compound & system & method & remark & result \\
\hline
an O vacancy near the interface of amorphous HfO2 on amorphous InGaZn4O7 & 2.0 Å into the amorphous InGaZn4O7 from interface 2, at a site bonded to 1 Ga + 1 In + 2 Zn & DFT-HSE06 & one site in one model; one charge is only metastable; the defect moves or rebonds away from this site; includes a wider rearrangement of the stack; not converged with the cell's size; a lower structure may be missing; this method missed its lab check & transition level above valence band of amorphous InGaZn4O7 (+2/+1) 3.69 eV; transition level below conduction band of amorphous InGaZn4O7 (+2/+1) -1.22 eV; transition level above valence band of amorphous HfO2 (+2/+1) 3.71 eV; transition level below conduction band of amorphous HfO2 (+2/+1) 1.84 eV \\
O vacancy in the vicinity of the a-InGaZn4O7/a-Al2O3 interface & 1.0 Å into the amorphous InGaZn4O7 from interface 1 & DFT-r2SCAN & one site in one model; one charge is only metastable; the glass itself may hold the carrier; a lower structure may be missing; the same calculation in HSE06 missed its lab check & transition level above valence band of amorphous InGaZn4O7 (+2/+1) 2.24 eV; transition level above valence band of amorphous InGaZn4O7 (+2/0) 1.68 eV \\